Within HSE06, BaCuSb₂Sr (space group Cmc2₁) is found to have a volume of 33 Å³/atom.
Within r2SCAN, half-Heusler TiCoSb (space group F-43m) (-2% uniaxial strain along [110]) is found to have an energy relative to the unstrained cell of 4.385 meV/atom and a uniaxial stress, positive in tension of -4.204 GPa.
RuB2 (space group Pmmn) (+0.75% shear strain between [001] and [100]) was studied in r2SCAN, where its mean distance to the nearest neighbour equals 1.931 Å, its shortest distance from B to its first shell of neighbours equals 1.819 Å and its longest distance from B to its first shell of neighbours equals 1.885 Å.
BaLaNO (space group R3m) was studied in r2SCAN, where its mean electron mass equals 0.67 m_e.